r2SCAN gives Ni₃Ag₂CuSn₂ (Pm) an E_f of 0.08 eV/atom.